Calculations on an unsupported 8-cation-layer (011) slab cleaved from ferroelectric o-HfO2 (Pca21) (polarization along c, 1 NH2⁻ adsorbed on the positive surface and 1 H⁺ on the negative surface per 37 Å² cell) with LDA on r2SCAN+rVV10 geometries (remark: not checked against measurements; the bare film is only metastable) yield a total-energy change per pair of compensating surface charges, relative to the bare film, with NH3 consumed (negative if favored) of -2.501 eV.
Calculations on an unsupported 6-cation-layer (100) slab cleaved from ferroelectric o-ZrO2 (Pca21) (c as the polar axis, uptake of 3 H2O per surface in a 26 Å² cell) with r2SCAN+rVV10 (remark: this method missed its lab check; the bare film is only metastable) yield a binding energy per adsorbed H2O relative to the pristine film (negative for favorable binding) of -1.235 eV.